Crystal; Space group; System; Theory; Remark; Result
monoclinic hafnium dioxide; -; oxygen vacancy next to nitrogen at the oxygen position (V_{O}–N_{O}), on the O site with 3 Hf neighbours at a mean 2.08 Å and the O site with 3 Hf neighbours at a mean 2.08 Å, net spin 0 μB at charge +3 and 1 μB at charge +2, in a metastable form at charge +2; DD-r2SCAN; "one charge is never the lowest (negative U); the host also self-traps holes; such barriers missed their lab check, and real ones can be far lower"; "classical activation energy for hole capture at charge +2, from the CC diagram 1.94 eV; nonradiative hole capture barrier in the Marcus approximation, charge state +2 before capture 1.65 eV"
β-gallia; -; gallium vacancy next to nitrogen at the oxygen position (V_{Ga}–N_{O}), on the Ga site with 4 O neighbours at a mean 1.84 Å and the O site with 3 Ga neighbours at a mean 1.87 Å, net spin 1 μB at charge +1 and 2 μB at charge 0, in a metastable form at charge +1; HSE06; "it has rearranged away from the named sites; the same atoms are lower as another defect; one charge is never the lowest (negative U); one vibration describes it poorly; from an extrapolated curve; such barriers missed their lab check, and real ones can be far lower"; "ΔEb for electron capture, q = +1 (classical, from potential energy curves along the configuration coordinate) 0.88 eV; Marcus activation energy for electron capture by the defect in charge state +1 0.23 eV"
zincblende carborundum; -; silicon self-interstitial (Siᵢ), net spin 1 μB at charge +1 and 0 μB at charge 0; HSE06; "one charge is never the lowest (negative U); such barriers missed their lab check, and real ones can be far lower"; "ΔEb for electron capture, q = +1 (classical, from potential energy curves along the configuration coordinate) 0.22 eV; Marcus activation energy for electron capture by the defect in charge state +1 0.15 eV; nonradiative hole capture barrier in the Marcus approximation, charge state 0 before capture 1.32 eV"
2H-aluminium nitride; -; vanadium at the aluminum position, net spin 0 μB at charge +2 and 1 μB at charge +1; r²SCAN; such barriers missed their lab check, and real ones can be far lower; "classical activation energy for hole capture at charge +1, from the CC diagram 0.08 eV; nonradiative hole capture barrier in the Marcus approximation, charge state +1 before capture 0.07 eV"
hexagonal gallium(III) nitride; -; nitrogen vacancy next to beryllium at the gallium position (V_{N}–Be_{Ga}), net spin 0 μB at charge +2 and 1 μB at charge +1; HSE06; "one charge is never the lowest (negative U); from an extrapolated curve; such barriers missed their lab check, and real ones can be far lower"; ΔEb for electron capture, q = +2 (classical, from potential energy curves along the configuration coordinate) 0.29 eV
alpha-Al2O3; R-3c; Ni on Al's site, net spin 1 μB at charge 0 and 2 μB at charge -1; r²SCAN; "from an extrapolated curve; such barriers missed their lab check, and real ones can be far lower"; classical activation energy for hole capture at charge -1, from the CC diagram 0.17 eV
beta-trisilicon tetranitride; -; germanium at the silicon position next to carbon at the silicon position (Ge_{Si}–C_{Si}), net spin 1 μB at charge -1 and 0 μB at charge -2; HISS; "from an extrapolated curve; such barriers missed their lab check, and real ones can be far lower"; classical activation energy for hole capture at charge -2, from the CC diagram 1.85 eV